Relaxed structures from a DFT study of Zn substituting for Si at the coincidence interface of Si-terminated CoSi2(111) with Ta-terminated WC-type TaN(0001)

They can include metastable forms and reference structures, such as a clean host or a free molecule. Learned potentials proposed many of the starting structures, and made any amorphous part.

A periodic cell (Co35N36Si69Ta48Zn), relaxed in r2SCAN with the first 45 atoms held:
189
Lattice="9.3964 3.255 0 -7.5171 6.51 0 -0.1639 0.9145 26.5371" pbc="T T T"
Si 1.687 0.742 0.128
Si -0.131 4.011 0.103
Si 3.576 4.045 0.129
Si 7.318 3.988 0.099
Si -3.946 4.058 0.101
Si -2.024 7.272 0.135
Si 1.707 7.274 0.096
N 1.868 2.199 21.622
N -0.972 2.737 21.575
N 6.531 3.838 21.599
N 3.727 4.382 21.619
N 0.939 4.903 21.608
N -1.88 5.462 21.583
N -4.708 6.033 21.604
N 5.61 6.568 21.572
N -2.832 8.194 21.626
N 2.803 7.103 21.67
N -0.011 7.632 21.677
N 1.852 9.805 21.669
Ta 0.573 3.221 23.025
Ta 5.259 4.99 23.018
Ta -3.072 6.56 23.031
Ta -2.212 3.837 23.082
Ta 8.086 4.396 23.073
Ta 2.438 5.461 23.113
Ta -0.325 5.97 23.085
Ta -5.94 7.055 23.11
Ta 4.397 7.661 23.074
Ta -1.253 8.77 23.114
Ta 3.425 2.756 23.169
Ta 1.547 8.18 23.328
Si 5.187 3.729 25.204
Si 1.699 3.808 25.207
Si 3.328 7.011 25.234
Si -0.369 7.232 25.238
Si -4.138 7.261 25.209
Si 1.672 10.322 25.232
Si -2.219 3.852 25.54
Co -0.35 2.758 25.626
Co -2.204 6.015 25.647
Co 5.301 6.028 25.629
Co -5.937 5.936 25.697
Co 1.456 6.027 25.702
Co -0.284 9.345 25.703
Co 3.421 2.764 26.134
Si -0.176 1.841 1.575
Si -5.81 5.098 1.585
Si -2.04 5.108 1.582
Si 1.7 5.108 1.588
Si 5.46 5.117 1.576
Si -0.163 8.368 1.589
Si 3.589 1.85 1.792
Co -3.923 4.024 2.347
Co 7.34 4.03 2.347
Co 1.674 0.744 2.38
Co -0.173 4.01 2.35
Co 3.587 4.059 2.383
Co -2.013 7.259 2.39
Co 1.708 7.275 2.353
Si -2.052 2.938 3.157
Si 1.7 2.935 3.161
Si 5.475 2.945 3.161
Si -3.926 6.183 3.162
Si -0.147 6.17 3.163
Si 3.592 6.218 3.155
Si 1.681 9.436 3.162
Si 1.704 0.762 4.686
Si -3.928 4.024 4.668
Si -0.171 4.018 4.673
Si 3.588 4.024 4.689
Si 7.342 4.032 4.67
Si -2.044 7.281 4.697
Si 1.701 7.274 4.675
Co 1.712 2.931 5.448
Co 3.586 6.191 5.443
Co -2.053 2.947 5.459
Co 5.471 2.947 5.452
Co -3.921 6.195 5.45
Co -0.173 6.184 5.459
Co 1.695 9.447 5.451
Si -0.175 1.856 6.206
Si 3.596 1.856 6.224
Si -2.048 5.108 6.249
Si 1.709 5.104 6.215
Si 5.468 5.115 6.231
Si -0.175 8.359 6.225
Si 3.588 8.363 6.177
Si 1.717 2.938 7.739
Si 5.479 2.964 7.742
Si -3.889 6.215 7.739
Si 3.58 6.164 7.736
Si 1.695 9.447 7.742
Si -2.077 2.956 7.757
Si -0.182 6.181 7.757
Co -0.198 1.884 8.519
Co 3.631 1.883 8.544
Co 1.699 5.089 8.523
Co 3.636 8.34 8.458
Co -0.199 8.351 8.535
Co -2.052 5.111 8.59
Co 5.452 5.114 8.559
Si -5.803 7.275 9.109
Si 1.727 7.287 9.202
Si 7.341 4.018 9.296
Si -3.906 4.014 9.357
Si -0.175 4.042 9.359
Si 3.577 4.036 9.366
Si -2.055 7.271 9.383
Si 3.646 8.357 10.705
Si -0.195 1.889 10.771
Si 3.587 1.863 10.813
Si 1.697 5.126 10.774
Si 5.453 5.115 10.831
Si -0.212 8.395 10.797
Si -2.044 5.111 10.854
Co -5.841 7.29 11.309
Co 1.784 7.345 11.456
Co 7.362 3.992 11.651
Co -0.166 4.139 11.843
Co 3.466 4.151 11.79
Co -3.817 3.971 11.873
Co -2.141 7.128 11.931
Zn 5.356 2.944 12.133
Si -0.025 6.405 12.099
Si -1.948 2.786 12.237
Si 1.702 2.807 12.229
Si 3.613 6.318 12.178
Si 1.803 9.528 12.226
Si -4.218 6.183 12.271
Ta 5.32 4.948 14.146
Ta 3.442 2.785 14.287
Ta 8.114 4.352 14.316
Ta 2.453 5.45 14.306
Ta -5.958 7.116 14.266
Ta 4.395 7.666 14.35
Ta 1.556 8.107 14.346
Ta 0.545 3.301 14.418
Ta -2.212 3.899 14.418
Ta -3.1 6.585 14.449
Ta -1.207 8.677 14.378
Ta -0.383 5.968 14.451
N 3.746 4.383 15.739
N 1.868 2.219 15.795
N -0.985 2.743 15.843
N 6.558 3.842 15.772
N -4.719 6.024 15.82
N 5.603 6.561 15.798
N 2.806 7.074 15.812
N -2.815 8.199 15.842
N 1.867 9.79 15.783
N 0.919 4.908 15.871
N -1.911 5.477 15.917
N -0.008 7.628 15.865
Ta 3.431 2.758 17.246
Ta 5.302 4.924 17.216
Ta -5.973 7.095 17.249
Ta 0.609 3.288 17.278
Ta -2.22 3.833 17.283
Ta 8.123 4.376 17.251
Ta 2.491 5.464 17.256
Ta -0.326 6.009 17.309
Ta -3.158 6.562 17.296
Ta 4.358 7.636 17.259
Ta 1.553 8.178 17.276
Ta -1.268 8.73 17.273
N 1.867 2.206 18.715
N -0.963 2.743 18.718
N 6.554 3.842 18.704
N 3.74 4.381 18.703
N 0.931 4.922 18.727
N -1.896 5.466 18.734
N -4.726 6.012 18.718
N 5.609 6.549 18.704
N 2.798 7.095 18.73
N -0.01 7.642 18.744
N -2.838 8.193 18.726
N 1.86 9.801 18.724
Ta 5.299 4.923 20.146
Ta 3.426 2.756 20.181
Ta 0.612 3.291 20.163
Ta -2.213 3.837 20.161
Ta 8.119 4.372 20.169
Ta 2.491 5.469 20.183
Ta -0.321 6.01 20.19
Ta -3.15 6.558 20.169
Ta -5.974 7.094 20.181
Ta 4.36 7.645 20.172
Ta 1.548 8.18 20.23
Ta -1.27 8.722 20.188

A periodic cell (Co35N36Si69Ta48Zn), relaxed in r2SCAN with the first 45 atoms held:
189
Lattice="9.3964 3.255 0 -7.5171 6.51 0 -0.1639 0.9145 26.5371" pbc="T T T"
Si 1.687 0.742 0.128
Si -0.131 4.011 0.103
Si 3.576 4.045 0.129
Si 7.318 3.988 0.099
Si -3.946 4.058 0.101
Si -2.024 7.272 0.135
Si 1.707 7.274 0.096
N 1.868 2.199 21.622
N -0.972 2.737 21.575
N 6.531 3.838 21.599
N 3.727 4.382 21.619
N 0.939 4.903 21.608
N -1.88 5.462 21.583
N -4.708 6.033 21.604
N 5.61 6.568 21.572
N -2.832 8.194 21.626
N 2.803 7.103 21.67
N -0.011 7.632 21.677
N 1.852 9.805 21.669
Ta 0.573 3.221 23.025
Ta 5.259 4.99 23.018
Ta -3.072 6.56 23.031
Ta -2.212 3.837 23.082
Ta 8.086 4.396 23.073
Ta 2.438 5.461 23.113
Ta -0.325 5.97 23.085
Ta -5.94 7.055 23.11
Ta 4.397 7.661 23.074
Ta -1.253 8.77 23.114
Ta 3.425 2.756 23.169
Ta 1.547 8.18 23.328
Si 5.187 3.729 25.204
Si 1.699 3.808 25.207
Si 3.328 7.011 25.234
Si -0.369 7.232 25.238
Si -4.138 7.261 25.209
Si 1.672 10.322 25.232
Si -2.219 3.852 25.54
Co -0.35 2.758 25.626
Co -2.204 6.015 25.647
Co 5.301 6.028 25.629
Co -5.937 5.936 25.697
Co 1.456 6.027 25.702
Co -0.284 9.345 25.703
Co 3.421 2.764 26.134
Si -0.176 1.835 1.575
Si -5.809 5.091 1.585
Si -2.04 5.102 1.581
Si 1.7 5.101 1.588
Si 5.461 5.11 1.575
Si -0.162 8.362 1.589
Si 3.589 1.84 1.792
Co -3.922 4.015 2.346
Co 7.341 4.024 2.346
Co 1.674 0.736 2.378
Co -0.174 4.003 2.35
Co 3.587 4.05 2.381
Co -2.011 7.252 2.388
Co 1.708 7.267 2.352
Si -2.052 2.93 3.159
Si 1.699 2.925 3.16
Si 5.476 2.937 3.159
Si -3.925 6.173 3.157
Si -0.147 6.162 3.163
Si 3.592 6.208 3.153
Si 1.681 9.427 3.16
Si -3.926 4.007 4.665
Si -0.171 4.003 4.673
Si 3.586 4.004 4.688
Si 7.342 4.018 4.669
Si -5.812 7.254 4.682
Si -2.039 7.264 4.693
Si 1.704 7.259 4.673
Co 1.708 2.909 5.448
Co -3.916 6.178 5.443
Co 3.588 6.17 5.439
Co 1.696 9.432 5.447
Co -2.053 2.931 5.462
Co 5.471 2.928 5.45
Co -0.168 6.169 5.459
Si -0.179 1.837 6.218
Si 3.597 1.837 6.216
Si -2.044 5.091 6.248
Si 1.711 5.081 6.212
Si 5.469 5.095 6.234
Si -0.175 8.342 6.223
Si 3.591 8.345 6.165
Si 1.705 2.904 7.731
Si 5.487 2.941 7.734
Si 3.584 6.131 7.729
Si -3.883 6.186 7.726
Si 1.695 9.419 7.732
Si -2.073 2.936 7.76
Si -0.175 6.159 7.756
Co 3.639 8.309 8.441
Co -0.212 1.844 8.544
Co 3.636 1.856 8.538
Co 1.7 5.045 8.522
Co -0.189 8.339 8.537
Co -2.048 5.094 8.594
Co 5.459 5.089 8.568
Si -5.803 7.234 9.063
Si 1.735 7.249 9.166
Si 3.58 4.012 9.336
Si 7.326 3.986 9.334
Si -3.903 3.995 9.35
Si -0.183 4.007 9.359
Si -2.037 7.253 9.364
Si 3.652 8.334 10.709
Si -0.205 1.839 10.806
Si 3.619 1.847 10.783
Si 1.703 5.043 10.775
Si 5.451 5.082 10.829
Si -0.17 8.354 10.795
Si -2.05 5.103 10.861
Co -5.762 7.305 11.241
Co 1.802 7.231 11.387
Co 7.173 3.894 11.79
Co -0.189 4.083 11.82
Co 3.528 4.076 11.81
Co -3.809 3.936 11.859
Co -2.099 7.189 11.921
Si -0.014 6.34 12.075
Si -1.96 2.736 12.241
Si 1.705 2.782 12.231
Si 5.287 2.895 12.193
Si 3.626 6.274 12.155
Zn 1.817 9.507 12.221
Si -4.184 6.165 12.251
Ta 5.324 4.943 14.128
Ta 3.434 2.796 14.303
Ta 8.138 4.363 14.339
Ta 2.454 5.462 14.307
Ta -5.948 7.12 14.292
Ta 4.39 7.669 14.327
Ta 0.548 3.316 14.412
Ta -2.212 3.903 14.414
Ta -0.389 5.983 14.44
Ta 1.539 8.125 14.369
Ta -1.206 8.684 14.368
Ta -3.103 6.585 14.451
N 3.743 4.391 15.747
N 1.868 2.225 15.798
N -0.981 2.752 15.848
N 6.563 3.851 15.766
N -4.719 6.024 15.82
N 5.602 6.561 15.783
N 2.803 7.079 15.812
N -2.82 8.204 15.845
N 1.868 9.796 15.801
N 0.916 4.918 15.867
N -1.914 5.479 15.915
N -0.006 7.63 15.869
Ta 5.303 4.929 17.214
Ta 3.431 2.762 17.251
Ta 0.609 3.294 17.279
Ta -2.22 3.836 17.281
Ta 8.124 4.382 17.256
Ta 2.491 5.468 17.257
Ta -0.327 6.012 17.308
Ta -3.158 6.565 17.296
Ta -5.972 7.098 17.255
Ta 4.358 7.638 17.255
Ta 1.553 8.181 17.281
Ta -1.269 8.734 17.273
N 1.867 2.209 18.717
N -0.963 2.747 18.719
N 6.554 3.845 18.704
N 3.74 4.385 18.703
N 0.93 4.926 18.727
N -1.896 5.468 18.734
N -4.726 6.013 18.718
N 5.609 6.551 18.703
N 2.798 7.097 18.731
N -0.011 7.645 18.744
N -2.837 8.195 18.727
N 1.86 9.804 18.729
Ta 5.299 4.925 20.146
Ta 3.427 2.758 20.182
Ta 0.612 3.292 20.163
Ta -2.214 3.838 20.16
Ta 8.118 4.373 20.171
Ta 2.49 5.471 20.183
Ta -0.321 6.011 20.19
Ta -3.15 6.559 20.17
Ta -5.974 7.095 20.183
Ta 4.36 7.646 20.172
Ta 1.548 8.181 20.231
Ta -1.27 8.723 20.188

A periodic cell (Co35N36Si69Ta48Zn), relaxed in r2SCAN with the first 45 atoms held:
189
Lattice="9.3964 3.255 0 -7.5171 6.51 0 -0.1639 0.9145 26.5371" pbc="T T T"
Si 1.687 0.742 0.128
Si -0.131 4.011 0.103
Si 3.576 4.045 0.129
Si 7.318 3.988 0.099
Si -3.946 4.058 0.101
Si -2.024 7.272 0.135
Si 1.707 7.274 0.096
N 1.868 2.199 21.622
N -0.972 2.737 21.575
N 6.531 3.838 21.599
N 3.727 4.382 21.619
N 0.939 4.903 21.608
N -1.88 5.462 21.583
N -4.708 6.033 21.604
N 5.61 6.568 21.572
N -2.832 8.194 21.626
N 2.803 7.103 21.67
N -0.011 7.632 21.677
N 1.852 9.805 21.669
Ta 0.573 3.221 23.025
Ta 5.259 4.99 23.018
Ta -3.072 6.56 23.031
Ta -2.212 3.837 23.082
Ta 8.086 4.396 23.073
Ta 2.438 5.461 23.113
Ta -0.325 5.97 23.085
Ta -5.94 7.055 23.11
Ta 4.397 7.661 23.074
Ta -1.253 8.77 23.114
Ta 3.425 2.756 23.169
Ta 1.547 8.18 23.328
Si 5.187 3.729 25.204
Si 1.699 3.808 25.207
Si 3.328 7.011 25.234
Si -0.369 7.232 25.238
Si -4.138 7.261 25.209
Si 1.672 10.322 25.232
Si -2.219 3.852 25.54
Co -0.35 2.758 25.626
Co -2.204 6.015 25.647
Co 5.301 6.028 25.629
Co -5.937 5.936 25.697
Co 1.456 6.027 25.702
Co -0.284 9.345 25.703
Co 3.421 2.764 26.134
Si -0.182 1.844 1.574
Si -5.813 5.102 1.584
Si -2.045 5.11 1.58
Si 1.696 5.112 1.589
Si 5.455 5.119 1.576
Si -0.167 8.371 1.589
Si 3.581 1.856 1.792
Co -3.928 4.027 2.345
Co -0.179 4.014 2.348
Co 7.334 4.033 2.345
Co 1.666 0.75 2.379
Co 3.581 4.063 2.384
Co -2.019 7.263 2.386
Co 1.705 7.281 2.351
Si -2.058 2.941 3.151
Si 1.693 2.941 3.164
Si 5.468 2.949 3.159
Si -3.934 6.189 3.153
Si -0.151 6.176 3.155
Si 3.586 6.223 3.157
Si 1.674 9.441 3.163
Si 1.686 0.774 4.684
Si -3.94 4.032 4.665
Si -0.181 4.027 4.67
Si 3.574 4.032 4.691
Si 7.33 4.035 4.667
Si -2.055 7.29 4.693
Si 1.698 7.287 4.672
Co -2.065 2.948 5.447
Co -3.941 6.208 5.435
Co -0.175 6.2 5.445
Co 3.576 6.2 5.446
Co 1.696 2.941 5.455
Co 5.457 2.955 5.451
Co 1.683 9.458 5.454
Si -0.192 1.865 6.218
Si 3.58 1.865 6.223
Si -2.059 5.12 6.203
Si 1.698 5.115 6.219
Si 5.457 5.123 6.234
Si -0.187 8.369 6.226
Si 3.576 8.374 6.18
Si 1.686 2.949 7.747
Si -2.095 2.966 7.745
Si 5.46 2.973 7.737
Si -3.918 6.228 7.722
Si -0.184 6.199 7.741
Si 3.572 6.179 7.741
Si 1.679 9.461 7.745
Co -0.227 1.892 8.543
Co 3.607 1.898 8.545
Co -2.065 5.13 8.48
Co 1.691 5.1 8.531
Co -0.214 8.374 8.543
Co 3.612 8.352 8.466
Co 5.439 5.122 8.567
Si -5.823 7.285 9.113
Si 1.71 7.295 9.203
Si 7.316 4.035 9.312
Si -2.074 7.276 9.335
Si -3.906 4.046 9.35
Si 3.56 4.048 9.357
Si -0.207 4.066 9.355
Si 3.617 8.341 10.719
Si -0.209 1.907 10.796
Si 3.568 1.861 10.804
Si 1.676 5.116 10.786
Si 5.426 5.146 10.826
Si -0.234 8.416 10.789
Zn -2.072 5.167 10.878
Co -5.864 7.279 11.313
Co 1.715 7.333 11.459
Co 7.255 3.975 11.726
Co 3.507 4.121 11.813
Co -3.901 3.936 11.925
Co -0.089 4.114 11.946
Si -0.143 6.401 12.054
Co -2.201 7.351 12.064
Si -1.969 2.823 12.212
Si 1.719 2.784 12.248
Si 5.322 3.012 12.178
Si 3.55 6.318 12.185
Si 1.765 9.527 12.225
Si -4.225 6.178 12.27
Ta 5.322 4.941 14.145
Ta 3.455 2.77 14.289
Ta 8.125 4.365 14.322
Ta 2.45 5.437 14.316
Ta -5.956 7.112 14.268
Ta 0.554 3.296 14.431
Ta -2.213 3.901 14.414
Ta -0.378 5.974 14.438
Ta 4.388 7.663 14.352
Ta 1.558 8.109 14.356
Ta -1.196 8.683 14.365
Ta -3.1 6.567 14.453
N 3.746 4.378 15.744
N 1.877 2.213 15.798
N -0.982 2.743 15.846
N 6.562 3.845 15.768
N -4.718 6.018 15.822
N 5.602 6.555 15.791
N 2.806 7.069 15.816
N -2.81 8.193 15.838
N 1.869 9.791 15.786
N 0.918 4.905 15.874
N -1.903 5.473 15.915
N -0.002 7.626 15.863
Ta 3.435 2.755 17.247
Ta 5.304 4.922 17.216
Ta 0.612 3.286 17.282
Ta -2.218 3.831 17.283
Ta 8.126 4.375 17.253
Ta 2.492 5.461 17.259
Ta -0.323 6.007 17.307
Ta -3.155 6.559 17.296
Ta -5.97 7.092 17.251
Ta 4.36 7.633 17.261
Ta 1.555 8.176 17.279
Ta -1.265 8.728 17.271
N 1.87 2.204 18.716
N -0.962 2.742 18.719
N 6.556 3.84 18.703
N 3.741 4.379 18.704
N 0.932 4.921 18.728
N -1.894 5.465 18.734
N -4.724 6.01 18.719
N 5.611 6.547 18.704
N 2.799 7.093 18.732
N -0.009 7.641 18.743
N -2.835 8.191 18.726
N 1.861 9.8 18.725
Ta 5.3 4.922 20.146
Ta 3.428 2.755 20.182
Ta 0.613 3.29 20.164
Ta -2.213 3.836 20.161
Ta 8.119 4.371 20.17
Ta 2.491 5.468 20.184
Ta -0.32 6.009 20.19
Ta -3.15 6.558 20.169
Ta -5.973 7.093 20.182
Ta 4.361 7.644 20.173
Ta 1.549 8.179 20.23
Ta -1.269 8.721 20.187

A periodic cell (Co35N36Si69Ta48Zn), relaxed in r2SCAN with the first 45 atoms held:
189
Lattice="9.3964 3.255 0 -7.5171 6.51 0 -0.1639 0.9145 26.5371" pbc="T T T"
Si 1.687 0.742 0.128
Si -0.131 4.011 0.103
Si 3.576 4.045 0.129
Si 7.318 3.988 0.099
Si -3.946 4.058 0.101
Si -2.024 7.272 0.135
Si 1.707 7.274 0.096
N 1.868 2.199 21.622
N -0.972 2.737 21.575
N 6.531 3.838 21.599
N 3.727 4.382 21.619
N 0.939 4.903 21.608
N -1.88 5.462 21.583
N -4.708 6.033 21.604
N 5.61 6.568 21.572
N -2.832 8.194 21.626
N 2.803 7.103 21.67
N -0.011 7.632 21.677
N 1.852 9.805 21.669
Ta 0.573 3.221 23.025
Ta 5.259 4.99 23.018
Ta -3.072 6.56 23.031
Ta -2.212 3.837 23.082
Ta 8.086 4.396 23.073
Ta 2.438 5.461 23.113
Ta -0.325 5.97 23.085
Ta -5.94 7.055 23.11
Ta 4.397 7.661 23.074
Ta -1.253 8.77 23.114
Ta 3.425 2.756 23.169
Ta 1.547 8.18 23.328
Si 5.187 3.729 25.204
Si 1.699 3.808 25.207
Si 3.328 7.011 25.234
Si -0.369 7.232 25.238
Si -4.138 7.261 25.209
Si 1.672 10.322 25.232
Si -2.219 3.852 25.54
Co -0.35 2.758 25.626
Co -2.204 6.015 25.647
Co 5.301 6.028 25.629
Co -5.937 5.936 25.697
Co 1.456 6.027 25.702
Co -0.284 9.345 25.703
Co 3.421 2.764 26.134
Si -0.191 1.823 1.578
Si -2.055 5.089 1.585
Si 1.687 5.088 1.593
Si 5.447 5.097 1.58
Si -0.177 8.348 1.593
Si 3.572 8.335 1.589
Si 3.568 1.822 1.795
Co 7.323 4.006 2.349
Co 1.652 0.721 2.387
Co -3.942 4.001 2.351
Co -0.19 3.99 2.354
Co 3.572 4.034 2.387
Co -2.031 7.235 2.395
Co 1.691 7.251 2.36
Si -2.072 2.912 3.158
Si 1.68 2.91 3.169
Si 5.456 2.916 3.168
Si -0.167 6.144 3.175
Si -3.949 6.156 3.17
Si 3.572 6.19 3.166
Si 1.66 9.408 3.172
Si -3.968 3.976 4.676
Si -0.208 3.973 4.68
Si 3.555 3.974 4.699
Si 7.309 3.982 4.674
Si -5.854 7.224 4.695
Si -2.08 7.225 4.707
Si 1.669 7.225 4.687
Co -2.095 2.895 5.458
Co 1.67 2.885 5.46
Co 5.442 2.888 5.461
Co -3.969 6.141 5.46
Co -0.205 6.133 5.476
Co 3.549 6.139 5.462
Co 1.657 9.392 5.464
Si -0.218 1.801 6.212
Si 3.554 1.802 6.219
Si 1.669 5.05 6.247
Si -2.091 5.055 6.248
Si 5.428 5.054 6.241
Si 3.544 8.307 6.217
Si -0.211 8.3 6.256
Si -2.131 2.889 7.755
Si 1.639 2.872 7.752
Si 5.44 2.87 7.752
Si -3.973 6.128 7.752
Si -0.229 6.113 7.779
Si 3.527 6.09 7.755
Si 1.647 9.354 7.756
Co -0.276 1.781 8.523
Co 3.56 1.808 8.526
Co 3.544 8.245 8.526
Co -2.114 5.042 8.579
Co 1.646 5.027 8.57
Co 5.407 5.028 8.568
Co -0.227 8.274 8.583
Si -5.867 7.204 9.124
Si -3.976 3.937 9.342
Si -0.244 3.937 9.349
Si 3.52 3.949 9.337
Si 7.273 3.927 9.332
Si -2.118 7.205 9.37
Si 1.659 7.188 9.352
Si -0.268 1.755 10.773
Si 3.501 1.765 10.777
Si -2.155 5.007 10.844
Si 1.662 4.992 10.829
Si 5.397 5.003 10.821
Si 3.533 8.246 10.774
Si -0.237 8.297 10.838
Co -5.903 7.174 11.324
Co 7.191 3.835 11.804
Co -3.909 3.879 11.816
Co -0.249 3.856 11.771
Co 3.474 3.994 11.798
Co 1.738 7.234 11.803
Zn -0.234 6.126 11.873
Co -2.244 7.194 11.852
Si -2.078 2.685 12.202
Si 5.253 2.863 12.18
Si 3.609 6.149 12.182
Si 1.669 2.678 12.25
Si -4.218 6.103 12.257
Si 1.734 9.481 12.264
Ta 5.327 4.946 14.116
Ta 3.439 2.787 14.304
Ta 8.135 4.381 14.328
Ta 2.444 5.452 14.336
Ta -5.949 7.124 14.268
Ta 4.393 7.672 14.306
Ta 0.557 3.337 14.411
Ta -2.195 3.922 14.371
Ta -0.324 6.023 14.404
Ta -3.079 6.605 14.424
Ta 1.563 8.139 14.405
Ta -1.198 8.698 14.362
N 3.755 4.39 15.749
N 1.875 2.229 15.793
N -0.973 2.768 15.834
N 6.573 3.861 15.763
N -4.706 6.028 15.8
N 5.615 6.571 15.757
N 2.815 7.086 15.824
N -2.808 8.213 15.835
N 1.874 9.818 15.801
N 0.923 4.932 15.867
N -1.881 5.495 15.881
N 0.005 7.641 15.877
Ta 3.439 2.767 17.248
Ta 5.312 4.936 17.207
Ta -5.962 7.105 17.249
Ta 4.37 7.646 17.246
Ta 0.616 3.301 17.275
Ta -2.21 3.847 17.263
Ta 8.131 4.393 17.253
Ta 2.502 5.475 17.262
Ta -0.319 6.02 17.297
Ta -3.146 6.569 17.28
Ta 1.562 8.191 17.29
Ta -1.261 8.74 17.271
N 1.873 2.213 18.713
N -0.959 2.754 18.713
N 6.559 3.851 18.7
N 3.747 4.389 18.701
N 0.934 4.93 18.724
N -1.89 5.473 18.724
N -4.717 6.018 18.711
N 5.617 6.557 18.695
N 2.807 7.102 18.731
N -0.007 7.649 18.743
N -2.831 8.197 18.722
N 1.867 9.812 18.727
Ta 5.303 4.928 20.143
Ta 3.43 2.76 20.18
Ta 0.614 3.295 20.161
Ta -2.211 3.842 20.155
Ta 8.121 4.377 20.169
Ta 2.494 5.473 20.184
Ta -0.319 6.013 20.187
Ta -3.147 6.562 20.165
Ta -5.97 7.098 20.181
Ta 4.365 7.649 20.168
Ta 1.551 8.184 20.232
Ta -1.268 8.726 20.187

A periodic cell (Co35N36Si69Ta48Zn), relaxed in r2SCAN with the first 45 atoms held:
189
Lattice="9.3964 3.255 0 -7.5171 6.51 0 -0.1639 0.9145 26.5371" pbc="T T T"
Si 1.687 0.742 0.128
Si -0.131 4.011 0.103
Si 3.576 4.045 0.129
Si 7.318 3.988 0.099
Si -3.946 4.058 0.101
Si -2.024 7.272 0.135
Si 1.707 7.274 0.096
N 1.868 2.199 21.622
N -0.972 2.737 21.575
N 6.531 3.838 21.599
N 3.727 4.382 21.619
N 0.939 4.903 21.608
N -1.88 5.462 21.583
N -4.708 6.033 21.604
N 5.61 6.568 21.572
N -2.832 8.194 21.626
N 2.803 7.103 21.67
N -0.011 7.632 21.677
N 1.852 9.805 21.669
Ta 0.573 3.221 23.025
Ta 5.259 4.99 23.018
Ta -3.072 6.56 23.031
Ta -2.212 3.837 23.082
Ta 8.086 4.396 23.073
Ta 2.438 5.461 23.113
Ta -0.325 5.97 23.085
Ta -5.94 7.055 23.11
Ta 4.397 7.661 23.074
Ta -1.253 8.77 23.114
Ta 3.425 2.756 23.169
Ta 1.547 8.18 23.328
Si 5.187 3.729 25.204
Si 1.699 3.808 25.207
Si 3.328 7.011 25.234
Si -0.369 7.232 25.238
Si -4.138 7.261 25.209
Si 1.672 10.322 25.232
Si -2.219 3.852 25.54
Co -0.35 2.758 25.626
Co -2.204 6.015 25.647
Co 5.301 6.028 25.629
Co -5.937 5.936 25.697
Co 1.456 6.027 25.702
Co -0.284 9.345 25.703
Co 3.421 2.764 26.134
Si -0.188 1.796 1.574
Si -2.051 5.064 1.581
Si 1.691 5.059 1.59
Si 5.453 5.069 1.577
Si -0.173 8.32 1.592
Si 3.574 8.308 1.586
Si 3.572 1.783 1.794
Co -3.939 3.97 2.345
Co -0.187 3.958 2.347
Co 7.329 3.974 2.346
Co 1.653 0.687 2.382
Co 3.58 3.997 2.381
Co -2.026 7.203 2.394
Co 1.696 7.216 2.356
Si -2.069 2.876 3.146
Si 1.685 2.874 3.153
Si 5.464 2.878 3.168
Si -3.945 6.118 3.161
Si -0.163 6.106 3.17
Si 3.579 6.152 3.155
Si 1.664 9.367 3.167
Si -3.958 3.908 4.664
Si -0.202 3.908 4.667
Si 3.572 3.901 4.694
Si 7.321 3.907 4.668
Si -5.848 7.149 4.685
Si -2.068 7.149 4.702
Si 1.683 7.151 4.68
Co -2.089 2.821 5.438
Co 1.679 2.814 5.435
Co -3.964 6.066 5.447
Co 3.569 6.066 5.449
Co 5.46 2.808 5.464
Co -0.19 6.06 5.47
Co 1.664 9.307 5.46
Si -0.208 1.725 6.169
Si 3.563 1.727 6.192
Si -2.083 4.978 6.223
Si 1.688 4.971 6.225
Si 5.443 4.97 6.237
Si 3.555 8.223 6.224
Si -0.2 8.215 6.267
Si -2.124 2.774 7.736
Si 1.657 2.758 7.723
Si -3.977 5.997 7.738
Si 3.561 5.978 7.741
Si 1.664 9.212 7.749
Si 5.457 2.754 7.758
Si -0.214 6.009 7.77
Co -0.27 1.634 8.451
Co 3.562 1.671 8.45
Co -2.112 4.932 8.541
Co 1.683 4.923 8.538
Co 5.425 4.917 8.57
Co 3.554 8.111 8.551
Co -0.203 8.153 8.614
Si -5.859 7.098 9.108
Si -0.221 3.801 9.199
Si 3.553 3.811 9.326
Si 7.273 3.796 9.344
Si -3.948 3.816 9.355
Si -2.09 7.079 9.37
Si 1.667 7.06 9.367
Si -0.276 1.544 10.705
Si -2.089 4.877 10.8
Si 1.711 4.857 10.78
Si 5.411 4.873 10.839
Zn -3.919 8.133 10.814
Si 3.551 8.088 10.799
Si -0.213 8.094 10.889
Co -5.924 6.982 11.313
Co -0.196 3.677 11.447
Co 7.165 3.7 11.841
Co -3.862 3.765 11.816
Co 3.492 3.945 11.86
Co 1.671 7.089 11.906
Co -1.956 6.918 11.957
Si -0.079 5.727 12.072
Si 1.677 2.526 12.21
Si -1.992 2.588 12.172
Si 5.233 2.683 12.216
Si -4.129 5.996 12.235
Si 3.629 6.073 12.203
Si 1.72 9.382 12.269
Ta 5.327 4.946 14.129
Ta 3.422 2.809 14.309
Ta 0.552 3.367 14.349
Ta -2.204 3.922 14.328
Ta 8.135 4.389 14.341
Ta -5.951 7.126 14.261
Ta 4.401 7.673 14.3
Ta 2.434 5.477 14.354
Ta -3.093 6.64 14.428
Ta -1.204 8.729 14.411
Ta -0.324 6.111 14.45
Ta 1.561 8.168 14.453
N 5.623 6.585 15.748
N 1.856 2.246 15.778
N -0.974 2.789 15.809
N 6.576 3.885 15.788
N 3.753 4.409 15.755
N -4.709 6.038 15.798
N 2.816 7.102 15.842
N -2.819 8.239 15.85
N 1.877 9.836 15.817
N 0.919 4.949 15.86
N -1.897 5.513 15.879
N 0.006 7.678 15.917
Ta 5.311 4.952 17.213
Ta -5.964 7.121 17.248
Ta 4.371 7.659 17.248
Ta 3.432 2.782 17.25
Ta 0.611 3.316 17.259
Ta -2.211 3.863 17.252
Ta 8.131 4.411 17.257
Ta 2.5 5.487 17.267
Ta -0.325 6.033 17.309
Ta -3.15 6.583 17.282
Ta 1.564 8.206 17.311
Ta -1.266 8.757 17.291
N 1.868 2.225 18.711
N -0.959 2.767 18.709
N 6.559 3.865 18.707
N 3.745 4.399 18.705
N 0.932 4.937 18.725
N -1.893 5.481 18.725
N -4.719 6.027 18.712
N 5.618 6.569 18.695
N 2.808 7.111 18.737
N -2.835 8.207 18.728
N 1.867 9.825 18.733
N -0.008 7.658 18.755
Ta 5.302 4.934 20.145
Ta 3.428 2.765 20.181
Ta 0.613 3.3 20.159
Ta -2.211 3.847 20.153
Ta 8.121 4.383 20.17
Ta 2.493 5.478 20.186
Ta -0.319 6.018 20.19
Ta -3.148 6.566 20.166
Ta -5.97 7.103 20.181
Ta 4.365 7.654 20.17
Ta 1.551 8.189 20.238
Ta -1.269 8.731 20.192
